Relaxed structures from a DFT study of Sn on Ga's site near the interface of amorphous SiO2 on amorphous InGaZnO4 (model 2)

They can include metastable forms and reference structures, such as a clean host or a free molecule. Learned potentials proposed many of the starting structures, and made any amorphous part.

A periodic cell (Ga19In20O150Si35SnZn20, net moment 1 μB), relaxed in HSE06:
245
Lattice="11 0 0 0 11 0 0 0 26.7144" pbc="T T T"
In 8.371 5.71 0.046
In 0.008 9.044 0.044
O 6.975 1.416 0.124
O 3.544 9.059 0.109
Zn 9.027 1.153 0.208
O 7.238 3.909 0.517
Zn 10.735 3.509 0.584
O 6.733 6.879 0.709
Zn 5.898 0.11 0.926
O 6.833 9.448 0.89
O 9.761 10.553 0.976
Ga 2.562 10.522 1.086
Zn 2.697 7.568 1.205
O 9.782 7.85 1.287
Zn 2.371 2.548 1.71
O 3.997 6.255 1.668
O 4.246 0.034 1.774
O 9.536 2.405 1.753
O 1.477 9.168 1.786
O 1.025 4.06 1.982
O 9.081 5.326 2.032
O 1.649 0.845 2.139
In 8.53 9.232 2.248
Zn 10.745 6.56 2.29
Zn 10.576 0.728 2.423
In 7.915 3.435 2.574
In 5.757 6.661 2.565
O 3.551 3.332 2.943
O 1.527 6.827 2.932
In 2.887 5.248 3.145
O 6.636 2.017 3.367
O 7.489 7.655 3.411
Ga 4.58 10.285 3.456
O 8.946 10.805 3.541
O 6.783 5.081 3.62
Ga 1.676 8.597 3.608
In 0.071 3.59 3.747
O 3.574 8.766 3.68
Ga 8.511 5.993 3.769
O 6.373 10.21 3.764
Zn 4.844 2.407 4
O 0.164 1.633 4.208
Zn 1.923 0.817 4.251
O 10.091 6.757 4.315
Ga 7.379 0.676 4.424
O 9.173 4.071 4.356
O 4.482 6.268 4.376
O 3.873 0.636 4.491
O 0.944 10.008 4.592
O 1.574 4.608 5.016
Zn 10.09 0.121 5.144
Zn 6.918 8.699 5.083
Ga 5.77 5.175 5.322
Ga 3.768 7.72 5.415
O 1.845 7.804 5.51
O 4.597 3.668 5.562
O 8.628 1.363 5.652
In 0.337 6.302 5.903
O 5.04 9.025 5.957
Ga 2.799 3.572 6.068
O 6.732 6.774 6.081
O 8.276 9.612 6.146
O 6.163 0.99 6.249
O 2.328 1.79 6.261
In 9.024 3.26 6.39
O 7.072 4.263 6.408
Ga 1.121 9.509 6.433
In 4.318 0.069 6.507
O 0.009 10.988 6.899
O 9.613 5.332 6.967
O 4.109 6.629 6.961
Zn 7.836 0.406 7.308
Zn 6.169 2.725 7.272
Ga 7.822 5.86 7.286
O 2.703 9.885 7.283
Ga 0.868 1.509 7.421
O 10.857 3.041 7.447
O 10.85 8.388 7.444
Zn 5.634 7.775 7.46
Ga 8.997 8.866 7.617
O 2.852 4.026 7.845
O 1.296 6.148 7.887
O 8.042 2.275 8.159
Ga 3.124 5.823 8.231
O 8.289 7.379 8.401
Zn 0.005 4.663 8.459
O 4.413 0.631 8.598
Zn 3.301 2.438 8.881
O 8.305 10.11 8.851
O 5.413 3.067 9.015
O 7.119 5.305 8.985
O 5.421 8.726 9.044
O 1.604 1.394 9.108
Sn 0.615 7.643 9.207
In 3.588 9.734 9.181
O 10.469 6.117 9.74
O 2.576 7.82 9.651
O 4.15 5.762 9.784
Ga 8.515 2.579 9.896
Ga 5.641 4.654 9.899
Ga 8.6 5.959 9.922
O 9.927 1.433 10.183
Zn 9.627 10.552 10.212
In 5.276 1.371 10.418
In 6.95 8.908 10.377
O 0.025 9.122 10.522
Ga 0.641 1.95 10.554
O 8.999 4.209 10.635
O 3.667 2.644 10.844
O 0.971 3.735 10.942
O 3.32 10.547 11.055
O 7.253 1.978 11.155
Ga 3.702 7.062 11.16
O 8.021 7.137 11.217
O 5.916 10.59 11.342
Ga 2.685 3.878 11.687
O 5.973 4.768 11.71
O 8.51 9.753 11.688
O 5.341 7.842 11.849
In 1.487 10.039 11.823
Zn 10.462 4.651 11.919
O 0.841 1.041 12.143
O 2.991 5.653 12.234
In 9.609 8.099 12.419
O 2.746 8.245 12.362
In 7.384 0.325 12.635
Zn 6.999 3.39 12.6
O 10.791 6.428 12.568
In 4.356 9.671 12.729
In 6.726 6.395 12.789
Zn 1.437 7.057 13.211
O 2.598 3.417 13.469
O 0.311 9.028 13.452
O 6.151 1.959 13.587
O 8.032 4.712 13.647
O 10.328 3.49 13.679
O 8.883 0.639 13.928
In 0.933 2.124 13.892
O 8.161 7.54 13.919
O 2.418 10.495 13.851
O 5.625 10.564 14.132
In 3.462 5.098 14.265
O 5.267 6.249 14.406
Si 1.139 9.884 14.591
Si 9.153 4.079 14.652
Si 5.58 1.057 14.802
O 0.13 0.081 15.058
O 2.153 6.529 15.087
Si 9.492 10.944 15.211
O 4.108 1.521 15.271
Si 8.143 8.083 15.444
O 9.014 9.424 15.407
O 8.353 2.987 15.538
O 4.018 8.239 15.647
O 1.61 2.483 15.745
Si 5.289 7.243 15.717
O 9.837 5.046 15.784
O 6.568 8.188 15.82
O 1.459 8.957 15.865
O 6.555 1.156 16.102
Si 2.518 7.77 16.087
Si 3.131 2.437 16.151
O 3.869 3.997 16.163
O 9.126 0.703 16.579
Si 7.961 1.812 16.562
O 8.759 7.193 16.617
O 5.11 6.213 16.951
Si 9.386 5.812 17.138
Si 4.662 4.742 17.432
O 3.158 1.981 17.684
O 2.563 7.463 17.655
O 5.934 3.892 17.851
O 8.287 4.989 17.979
O 7.93 2.357 18.077
O 10.566 6.178 18.178
O 0.753 0.79 18.408
Si 7.391 3.788 18.554
O 3.662 4.838 18.667
Si 2.016 1.778 18.795
Si 2.584 7.908 19.209
O 9.878 9.776 19.246
O 1.396 3.19 19.27
O 2.999 9.447 19.438
Si 10.864 0.05 19.557
Si 10.865 6.553 19.731
O 1.137 7.536 19.792
O 2.896 1.075 19.961
O 3.649 7.043 20.039
O 7.338 3.833 20.155
Si 3.805 5.454 20.165
O 9.939 1.134 20.344
O 9.698 7.434 20.44
O 0.137 5.154 20.518
Si 2.568 10.596 20.507
Si 9.301 8.996 20.59
O 0.973 10.498 20.613
Si 1.264 3.995 20.667
O 5.26 5.251 20.752
O 7.711 9.06 20.941
O 2.661 4.735 21.036
Si 6.485 4.442 21.385
Si 9.404 0.593 21.782
O 0.991 2.867 21.787
O 9.831 9.984 21.819
O 7.785 0.542 21.882
O 3.212 10.465 21.951
O 7.36 5.465 22.235
Si 7.261 10.015 22.203
O 5.857 3.243 22.253
O 5.672 9.88 22.289
O 10.045 1.518 22.932
Si 4.417 10.596 22.992
Si 0.465 2.264 23.178
O 8.822 7.403 23.346
O 4.872 1.092 23.37
O 9.639 4.998 23.383
Si 8.275 5.879 23.495
Si 5.302 2.617 23.609
O 7.862 9.728 23.689
O 1.388 1.217 24.015
O 3.952 3.353 24.169
O 0.473 3.48 24.221
O 0.961 6.001 24.267
O 3.914 9.889 24.338
Si 8.886 8.66 24.363
Si 10.79 4.9 24.483
O 6.455 2.8 24.74
O 3.243 7.336 24.784
O 10.319 9.164 24.824
O 7.556 5.621 24.884
Si 4.025 8.647 25.349
Si 2.078 6.373 25.375
O 5.605 8.314 25.442
Si 1.216 1.269 25.641
Si 3.468 3.519 25.698
O 8.181 8.166 25.763
O 2.775 4.959 25.895
O 10.234 4.914 26.023
O 10.797 1.828 26.171
O 2.384 2.367 26.232
O 1.55 10.815 26.248
Si 6.362 2.873 26.359
Si 6.768 8.227 26.527
O 4.761 3.161 26.649
O 1.331 7.151 26.572

A periodic cell (Ga39In40O300Si70SnZn40, charge +1), relaxed in HSE06:
490
Lattice="11 11 0 -11 11 0 0 0 26.7144" pbc="T T T"
In -2.652 5.7 0.033
In -2.649 16.685 0.05
O -7.467 9.062 0.131
In 0.003 9.054 0.055
O 3.548 9.069 0.113
O -4.045 12.403 0.13
O 6.968 12.415 0.144
In 0.001 20.04 0.07
Zn -1.99 12.15 0.202
Zn 9.023 12.16 0.217
O -3.769 3.904 0.524
O -3.771 14.894 0.531
Zn -0.27 3.517 0.576
Zn -0.286 14.51 0.622
O -4.275 6.872 0.732
O 6.732 6.869 0.722
O -4.171 9.44 0.911
O 6.819 9.436 0.899
Zn -5.12 11.097 0.932
Zn 5.882 11.095 0.912
O -1.246 10.56 0.984
O 9.75 10.561 0.985
Ga -8.449 10.523 1.108
Ga 2.559 10.536 1.082
Zn 2.702 7.581 1.198
Zn 2.68 18.572 1.232
O -1.212 7.868 1.318
O -1.208 18.868 1.351
Zn 2.367 2.551 1.698
O 3.994 6.266 1.673
Zn 2.343 13.592 1.725
O 3.984 17.271 1.726
O -1.461 2.424 1.772
O 1.484 9.179 1.789
O -6.761 11.024 1.803
O 4.238 11.041 1.782
O -1.496 13.393 1.752
O 1.469 20.177 1.818
O 1.022 4.078 1.978
O -1.93 5.336 2.034
O 0.985 15.08 2.034
O 1.639 11.867 2.129
O -1.938 16.335 2.062
O -9.355 11.855 2.159
Zn -0.252 6.554 2.282
In -2.47 9.239 2.263
In 8.514 9.245 2.258
Zn -0.27 17.54 2.33
Zn -0.428 0.727 2.428
Zn -0.436 11.761 2.418
In -3.097 3.444 2.578
In -5.249 6.674 2.593
In 5.755 6.659 2.572
In -3.087 14.434 2.594
O 1.52 6.832 2.942
O -7.468 14.334 2.948
O 3.501 14.353 3.001
O 1.508 17.836 2.954
In 2.875 5.252 3.134
In 2.876 16.282 3.221
O -3.518 7.659 3.445
O 7.479 7.657 3.432
O -4.374 13.019 3.387
O 6.613 13.051 3.393
Ga -6.44 10.279 3.485
Ga 4.573 10.294 3.462
O -2.054 10.815 3.549
O 8.925 10.825 3.539
O -4.222 5.094 3.641
Ga 1.67 8.601 3.602
O -4.226 16.079 3.632
Ga 1.637 19.595 3.644
In 0.051 3.577 3.719
O -7.467 8.776 3.743
O 3.565 8.775 3.697
Ga -2.484 6.002 3.768
O -4.644 10.202 3.794
O 6.364 10.223 3.765
In 0.101 14.643 3.845
Ga -2.5 16.998 3.805
Zn -6.174 13.399 3.998
Zn 4.819 13.433 4.031
O 0.145 1.634 4.218
Zn 1.928 11.825 4.195
O 0.189 12.662 4.23
O -0.91 6.762 4.332
Zn -9.094 11.819 4.277
O -1.826 4.084 4.365
O 4.458 6.27 4.378
Ga -3.624 11.668 4.423
Ga 7.364 11.695 4.424
O -1.835 15.054 4.386
O 4.471 17.285 4.435
O -0.919 17.701 4.418
O -7.137 11.638 4.519
O 3.854 11.647 4.49
O 0.951 10.019 4.584
O 0.912 21.01 4.624
O 1.542 4.613 5.019
Zn -4.117 8.692 5.121
Zn 6.908 8.713 5.087
Zn -0.891 11.15 5.138
Zn 10.073 11.111 5.147
O 1.568 15.657 5.104
Ga -5.259 16.163 5.311
Ga 5.775 16.178 5.337
Ga 3.763 7.734 5.417
Ga -7.286 7.731 5.47
O 1.828 7.811 5.525
O -6.435 14.668 5.551
O 4.601 14.691 5.612
O 1.787 18.793 5.556
O -2.379 12.346 5.657
O 8.62 12.373 5.652
In 0.336 6.287 5.907
O -5.976 9.019 5.994
O 5.035 9.044 5.962
Ga 2.772 3.577 6.061
O 6.698 6.743 6.079
O -4.331 6.772 6.149
O -2.727 9.594 6.149
O 8.299 9.599 6.123
In 0.253 17.36 6.114
O 6.154 11.994 6.245
O -8.716 12.806 6.249
Ga 2.804 14.652 6.161
O -4.84 11.981 6.272
O 2.423 12.834 6.345
In -1.971 3.268 6.393
O -3.906 4.271 6.412
Ga 1.133 9.518 6.42
In -1.985 14.245 6.397
O -3.965 15.234 6.404
In -6.679 11.053 6.525
In 4.286 11.12 6.514
Ga 1.083 20.508 6.472
O 0.037 10.999 6.888
O 10.976 11 6.923
O -1.386 5.357 6.989
O 4.091 6.661 6.972
O 3.95 17.69 7.044
O -1.449 16.303 7.099
Ga -3.187 5.866 7.302
O -8.314 9.901 7.274
O 2.703 9.893 7.299
Zn -3.166 11.398 7.303
Zn 7.843 11.404 7.293
Zn -4.846 13.705 7.279
Zn 6.168 13.733 7.261
Ga -3.258 16.799 7.303
Ga 0.845 1.523 7.428
Zn 5.639 7.791 7.449
Ga 0.908 12.513 7.41
O -0.127 14.018 7.386
O -0.16 3.066 7.476
Zn -5.456 7.739 7.512
O -0.142 8.418 7.461
O -0.139 19.349 7.452
Ga -2.002 8.869 7.62
Ga -1.959 19.853 7.59
O 2.855 4.042 7.833
O 1.286 6.157 7.901
O 2.806 15.139 7.923
O -2.952 13.28 8.147
O 8.03 13.277 8.148
Ga 3.122 5.829 8.229
O 1.036 17.105 8.171
O -2.799 18.397 8.332
O -2.691 7.386 8.417
Ga 2.939 16.981 8.378
Zn -0.023 4.684 8.515
O -6.609 11.631 8.599
O 4.439 11.628 8.608
Zn -0.086 15.534 8.603
O -2.682 10.123 8.848
O 8.341 10.11 8.809
Zn -7.699 13.456 8.877
Zn 3.311 13.511 8.883
O -3.891 5.333 8.998
O -5.591 14.084 9.016
O 5.396 14.085 8.998
O -3.834 16.269 9.049
O -5.6 8.742 9.072
O 5.434 8.712 9.053
O 1.635 12.413 9.106
O -9.393 12.453 9.1
Sn 0.633 7.677 9.187
In -7.477 9.71 9.177
In 3.625 9.74 9.18
Ga 0.627 18.817 9.233
O 2.571 7.839 9.63
O 2.536 18.746 9.556
O 4.14 5.773 9.789
O -0.517 6.204 9.773
Ga -2.411 13.683 9.835
O 4.148 16.779 9.819
Ga -2.325 17.179 9.814
Ga -2.479 2.6 9.873
Ga -2.397 6.009 9.918
Ga -5.356 15.669 9.921
Ga 5.626 15.67 9.889
Zn 9.773 10.549 10.082
O -1.528 15.375 10.141
O 0.437 20.545 10.087
O -1.077 1.465 10.187
Zn -1.346 10.596 10.18
O -1.049 12.487 10.187
O -0.715 18.06 10.226
In 7.021 8.957 10.305
In -4.049 8.94 10.379
O 0.099 9.209 10.414
In -5.717 12.39 10.4
In 5.297 12.374 10.412
Ga 0.63 1.995 10.538
O -1.935 4.245 10.543
Ga 0.684 12.96 10.553
O -7.321 13.663 10.842
O 0.972 3.787 10.906
O 3.693 13.63 10.855
O 1.037 14.751 10.925
O 3.359 10.534 11.06
O -7.576 10.556 11.053
O 7.262 13.007 11.129
O -3.66 13.147 11.133
Ga 3.698 18.073 11.15
Ga 3.668 7.061 11.171
O -2.992 7.162 11.227
O -3.157 18.125 11.177
O 5.98 10.58 11.309
O -4.989 10.669 11.312
O 8.648 9.719 11.572
Ga 2.678 3.881 11.684
O -2.437 9.771 11.659
In -9.472 10.115 11.748
Ga 2.744 14.887 11.696
O -5.088 15.769 11.74
O 5.981 15.765 11.701
In 1.507 10.037 11.812
Zn -0.543 4.669 11.916
O 5.252 7.848 11.892
O -5.654 7.876 11.855
Zn -0.433 15.662 11.922
O 0.892 1.107 12.122
O 0.864 12.033 12.125
O 2.955 5.658 12.241
In -1.368 18.933 12.241
O 2.677 8.245 12.338
O 3.016 16.656 12.256
O 2.731 19.244 12.296
In -1.431 8.11 12.475
In 7.475 11.303 12.545
O -0.246 6.447 12.587
In -3.536 11.407 12.573
Zn 6.969 14.378 12.62
In 4.36 9.648 12.738
In -6.644 9.662 12.744
Zn -4.077 14.417 12.668
In -4.295 6.398 12.788
O -0.226 17.309 12.82
In -4.337 17.426 12.78
Zn 1.417 7.039 13.217
Zn 1.454 18.05 13.184
O 0.299 20.044 13.287
O 0.283 9.061 13.423
O 2.588 3.414 13.463
O -4.861 12.913 13.545
O 6.158 12.899 13.533
O 2.614 14.401 13.465
O -2.968 4.721 13.613
O -0.667 14.44 13.623
O -2.923 15.72 13.569
O -0.67 3.514 13.665
O -8.575 10.465 13.797
O 2.416 10.489 13.84
O -2.853 18.561 13.829
In 0.919 2.129 13.896
O -2.879 7.552 13.939
O -2.075 11.634 13.904
O 8.901 11.682 13.877
In 0.955 13.102 13.887
O -5.387 10.534 14.133
O 5.628 10.518 14.121
In 3.446 5.081 14.274
In 3.459 16.08 14.288
O 5.259 6.203 14.416
O -5.736 6.25 14.406
Si 1.113 20.847 14.477
Si -1.853 4.099 14.636
Si 1.133 9.88 14.576
Si -1.829 15.067 14.599
Si -5.427 12.025 14.786
Si 5.603 12.015 14.77
O -10.867 11.06 14.969
O 2.146 6.518 15.082
O 0.138 11.075 15.068
O 2.158 17.501 15.079
Si -1.502 10.947 15.208
Si 9.496 10.954 15.152
O 8.976 9.452 15.339
O -6.892 12.518 15.255
O 4.14 12.5 15.262
O -2.004 9.433 15.407
O -2.682 13.98 15.45
Si -2.84 19.076 15.361
O -2.662 3.008 15.512
Si -2.886 8.097 15.467
O -7.008 8.245 15.618
O 4.025 8.218 15.628
O 1.606 2.465 15.743
Si -5.735 7.25 15.716
Si 5.293 7.215 15.717
O 1.634 13.449 15.733
O 1.401 19.907 15.75
O -1.177 5.069 15.768
O 6.593 8.13 15.794
O -4.458 8.196 15.847
O 1.456 8.936 15.834
O -1.146 15.982 15.771
Si 2.523 7.761 16.078
O 6.591 12.128 16.058
O -4.443 12.155 16.074
Si 3.155 13.403 16.147
Si 2.492 18.767 16.053
O 3.85 3.983 16.167
Si -7.873 13.416 16.152
O 3.876 14.972 16.157
O 9.17 11.732 16.519
Si -3.042 12.836 16.522
Si 7.978 12.814 16.529
O -2.153 18.194 16.501
O -2.258 7.202 16.628
O -1.874 11.731 16.555
O -5.933 6.215 16.944
O 5.091 6.202 16.958
Si -1.621 5.819 17.137
Si -1.609 16.807 17.09
Si 4.64 4.731 17.438
Si 4.657 15.732 17.426
O 2.565 7.47 17.647
O 2.522 18.506 17.627
O -7.846 12.956 17.682
O 3.165 12.956 17.682
O 5.942 14.896 17.826
O -5.092 14.876 17.853
O -2.772 16.044 17.91
O -2.707 4.98 17.977
O 7.933 13.349 18.047
O -3.049 13.408 18.026
O -0.438 6.184 18.171
O -0.457 17.155 18.167
O 0.752 0.779 18.421
O 0.754 11.782 18.414
Si -3.608 3.776 18.541
Si -3.617 14.822 18.525
O 3.642 4.83 18.672
O 3.659 15.811 18.661
Si -8.983 12.765 18.805
Si 2.021 12.767 18.798
Si 2.585 7.905 19.206
Si 2.565 18.909 19.192
O 1.402 3.179 19.277
O -1.125 9.775 19.255
O 1.404 14.18 19.272
O -1.124 20.77 19.257
O -8.018 9.444 19.445
O 2.998 9.444 19.438
Si -0.136 11.046 19.566
Si 10.861 11.043 19.572
Si -0.136 6.55 19.728
Si -0.151 17.538 19.718
O 1.139 7.528 19.786
O 1.125 18.516 19.778
O 3.652 7.039 20.033
O -8.102 12.066 19.972
O 2.899 12.067 19.967
O 3.646 18.037 19.993
O -3.681 3.814 20.142
O -3.65 14.865 20.128
Si 3.798 5.449 20.17
Si 3.798 16.45 20.152
O -1.067 1.128 20.356
O -1.3 7.432 20.444
O -1.061 12.131 20.354
O -1.311 18.424 20.435
O 0.131 5.148 20.508
Si -8.436 10.588 20.522
Si 2.569 10.588 20.512
O 0.122 16.14 20.507
Si -1.699 8.993 20.601
O -10.032 10.499 20.633
O 0.973 10.492 20.62
Si -1.703 19.987 20.599
Si 1.26 3.991 20.669
Si 1.26 14.992 20.663
O 5.251 16.251 20.747
O -5.747 16.239 20.754
O 2.653 4.737 21.044
O 7.709 9.05 20.957
O -3.288 9.054 20.957
O 2.65 15.746 21.029
Si -4.506 15.445 21.374
Si 6.477 15.438 21.374
O 0.984 2.87 21.795
O -1.167 9.98 21.831
O 9.828 9.974 21.83
Si -1.593 11.589 21.794
Si 9.403 11.585 21.795
O 0.992 13.873 21.795
O -3.212 11.536 21.9
O 7.785 11.533 21.9
O -7.789 10.45 21.964
O 3.211 10.45 21.957
O -3.637 5.461 22.215
Si -3.738 10.01 22.219
Si 7.263 10.006 22.22
O -3.637 16.47 22.231
O -5.327 9.876 22.307
O 5.674 9.877 22.305
O -5.117 14.241 22.251
O 5.852 14.252 22.263
O -0.956 1.511 22.944
O -0.951 12.517 22.941
Si -6.583 10.597 23.002
Si 4.415 10.597 22.995
Si 0.46 2.265 23.186
Si 0.465 13.27 23.186
O -1.37 4.991 23.384
O -2.187 7.393 23.358
O -6.131 12.098 23.363
O 4.859 12.098 23.364
O -1.373 15.986 23.404
O -2.172 18.394 23.364
Si -2.737 5.868 23.488
Si -2.733 16.874 23.502
Si -5.691 13.62 23.603
Si 5.292 13.619 23.613
O -3.143 9.72 23.708
O 7.861 9.717 23.708
O -9.617 12.219 24.027
O 1.388 12.227 24.03
O 0.466 3.481 24.232
O -7.042 14.358 24.167
O 3.945 14.356 24.184
O 0.472 14.483 24.235
O 0.949 6.005 24.275
O 3.921 9.897 24.349
O 0.944 17.004 24.294
Si -2.124 8.647 24.378
O -7.08 9.903 24.361
Si -2.112 19.652 24.381
Si -0.22 4.902 24.484
Si -0.221 15.896 24.504
O -4.546 13.796 24.746
O 3.231 7.345 24.791
O -0.692 9.151 24.842
O 6.443 13.788 24.751
O 3.224 18.352 24.8
O -3.466 5.604 24.873
O -3.463 16.618 24.888
O -0.681 20.158 24.85
Si 2.069 6.376 25.38
Si 4.025 8.649 25.351
Si -6.986 8.656 25.367
Si 2.066 17.381 25.394
O -5.408 8.31 25.47
O 5.602 8.3 25.451
Si 1.212 1.271 25.651
Si 3.467 3.523 25.693
Si 1.208 12.283 25.653
Si 3.463 14.528 25.711
O -2.829 8.143 25.78
O -2.815 19.154 25.785
O 2.771 4.962 25.895
O 2.776 15.972 25.914
O -0.781 4.921 26.025
O -0.779 15.907 26.046
O -0.207 1.832 26.187
O -0.21 12.836 26.191
O -8.62 13.373 26.238
O -9.456 10.821 26.27
O 1.543 10.824 26.254
O 2.373 13.383 26.254
Si -4.648 13.864 26.364
Si 6.351 13.867 26.368
Si -4.241 8.219 26.547
Si 6.765 8.214 26.535
O 1.325 7.149 26.585
O 1.321 18.153 26.598
O -6.247 14.163 26.653
O 4.753 14.165 26.666
